First-principles data

Nb2PtAu2 (space group Immm) by r²SCAN → mean Bader charge on niobium atoms 1.17 e, mean Bader charge on platinum atoms -1.15 e, mean Bader charge on gold atoms -0.59 e